First-principles data

CoNi$_2$Si$_6$ [P-3m1, no. 164]; revPBE; density of states within about 0.2 eV of the Fermi level 0.201 states/eV per atom
SrZn$_3$Cu$_2$ [P6/mmm, no. 191]; PBEsol; volume 17 Å³ per atom
Th$_2$Co$_{17}$ [R-3m, no. 166]; PBEsol; density of states within about 0.4 eV of the Fermi level 1.231 states/eV per atom; spin polarisation near the Fermi level -57.28 %; largest spin moment on one atom 1.615 μB
SnZnSe$_2$ [R3m, no. 160], two-dimensional structure, 1 layer thick; PBE+D3(BJ); mean distance to the nearest neighbour 2.563 Å; height between the outermost atoms 4.899 Å; lattice constant a 3.990 Å
ordered Zr$_{0.5}$Ti$_{0.5}$O$_2$ [P2$_1$2$_1$2, no. 18], (010) surface, 10.3 Å thick film; WC; ionization potential 6.7 eV
TiSiC$_2$ [P3m1, no. 156]; PBE; volume 12 Å³ per atom
Sn2Si3C5 [R3m], Bi substituting for Si (site 2 of 3), 1 in 9; MACE-MPA-0+D3(BJ) (machine-learned potential); substitution energy 3.2 eV
Ga2TeSe [R3m], sheet, 1 layer; PBE+D3(BJ); cleavage energy 0.3 J/m²
MgZnAl8Hf2N12 [Cm]; HSE06 (remark: doubtful: it includes the strain energy of another functional's geometry); energy of mixing from MgAl4HfN6 and ZnAl4HfN6 in the Cm structure -0.477 meV/atom
MgZnO2 [P3m1], Sb substituting for Mg (site 1 of 3), 1 in 9; LDA (remark: doubtful); net spin moment of the cell 0.395 μB; largest spin moment on one atom 0.074 μB
ordered Ga$_{0.5}$Al$_{0.5}$N [P3m1, no. 156], (11-20) surface, 9.5 Å thick film; LDA; electron affinity 3.9 eV
GaAlNP [Pmm2, no. 25], $\mathrm{Zn_{Ga}}$, site fraction 1/8; PBEsol; density of states within about 0.4 eV of the Fermi level 0.126 states/eV per atom